Calculated properties

formula & symmetry & theory & remark & ΔE$_{mix}$ vs. P4mm ZrNbTa$_{2}$Ge$_{2}$ and P4mm ZrNbTa$_{2}$Si$_{2}$ [meV/atom] \\
\hline
Zr2Nb2Ta4Si3Ge & I4mm & AM05 & doubtful: it includes the strain energy of another functional's geometry & -3.519 \\